When a gain peak (mostly the C-H stretch of CH3 bonded to N; the lower in wavenumber of 2 such) in the infrared difference spectrum (after less before, reacting groups only, field normal to the surface, 20 cm-1 line width) of the step Ge-H* + SiMe3(NMe2) → Ge-NMe2* + SiHMe3 on H/Ge(100)-(2×1) at 1 ML coverage (one H on each dimerized Ge) (cell area 1.3 nm²) is calculated with r2SCAN+rVV10 (remark: not checked against measurements; the product may have lower forms), the integrated absorption intensity A gained per cell, as for one IR line of equal height is 11 km/mol.